## orthorhombic HgAgSI (Pmma)
DFT-PBEsol results
remark: doubtful: it relaxed to a cell whose proportions differ from the given one's by over 8%
mean electron mass: 0.29 electron masses

## trigonal Ta2Na2Se3S (P3m1)
GLLB-SC results
mean electron mass: 0.55 electron masses

## C8H9IN2O3 (P-1)
r2SCAN+D4 results
mean electron mass: 3.30 electron masses

## trigonal Sn3Hf2S4Se6 (P3m1), +1.5% biaxial strain in the (0001) plane, other dimensions held
r2SCAN+rVV10 results
mean electron mass: 0.55 electron masses

## C2H5N11O2 (P-1), at 4.5 GPa
DFT (LDA) results
remark: doubtful
mean electron mass: 8.15 electron masses

## rhombohedral SnCr2NiO6 (R3)
DFT-PBEsol results
mean electron mass: 3.48 electron masses

## trigonal Al3YB2N6 (P3m1), at 10 GPa
DFT-PBEsol results
remark: doubtful
mean electron mass: 1.69 electron masses

## tetragonal Zn2CdMgO4 (I-42m)
DFT-HSE06 results
mean electron mass: 0.26 electron masses

## Cs2NaYbI6 (Fm-3m)
mBEEF results
remark: doubtful
mean electron mass: 1.20 electron masses

## triclinic AuAl3O6 (P-1), at 2 GPa
DFT-PBEsol results
mean electron mass: 2.06 electron masses

## monoclinic C4H4N8 (P21/c), at 6 GPa
TASK results
mean electron mass: 1.31 electron masses

## monoclinic ZnHgBe2TeSe3 (Cm)
DFT-r2SCAN results
mean electron mass: 0.15 electron masses

## rhombohedral FeBi2ScO6 (R-3)
DFT-r2SCAN results
remark: doubtful
mean electron mass: 1.91 electron masses

## rhombohedral TaRbF6 (R-3m)
DFT-r2SCAN results
remark: doubtful
mean electron mass: 6.63 electron masses

## orthorhombic perovskite TiBaO3
DFT (LDA) results
mean electron mass: 0.79 electron masses
measured: TiBaO3 (P4mm): electron mass 6.5 m_e

## Pb2ZrTiO6 (Pmm2), +0.75% biaxial strain in the (001) plane
DFT (LDA) results
remark: doubtful
mean electron mass: 0.46 electron masses

## C8H12S4 (P-1), at 4.5 GPa
mBEEF results
mean electron mass: 1.59 electron masses

## trigonal Zn7PbO8 (P3m1), +3% biaxial strain in the (0001) plane
DFT-PBEsol results
mean electron mass: 0.56 electron masses

## cubic Cs6TeSO8F2 (F-43m)
DFT-r2SCAN results
mean electron mass: 0.88 electron masses

## orthorhombic Ga3In2P5 (Imm2), +1.6% biaxial strain in the (100) plane, other dimensions held
r2SCAN+D4 results
mean electron mass: 0.10 electron masses

## SrLa2PbO6 (R-3), on the lattice of CaLa2PbO6
DFT-PBEsol results
mean electron mass: 0.64 electron masses

## rhombohedral Ga6PAs5 (R3)
DFT-PBEsol results
mean electron mass: 0.05 electron masses

## Tl3NbO4 (I-42m)
DFT-PBEsol results
mean electron mass: 0.82 electron masses

## tetragonal AlTlAgNaS4 (I-4)
DFT-r2SCAN results
mean electron mass: 0.32 electron masses